HSE06 ΔSCF on r2SCAN+rVV10 geometries run on bare monoclinic HfO2(001), surface Hf atom (bonded to 5 O, and to F of the adsorbate; 0.9 Å below the adsorbate-free surface's top heavy atom; Hf-O 1.92 to 2.41 Å, Hf-adsorbate F 2.08 Å) beside reacted hexafluorobutadiene (split into C4F4 (on Hf and O) and 2 × F (on Hf)), coverage 0.95 per nm² (remark: its lab check passed, but had no case like this; the surface is metastable, as it has a lower form; other products may be lower; less sure for a transition metal in a compound) finished: core-level Hf 4f7/2 binding-energy shift (relative to the substrate's own line) = 0.35 eV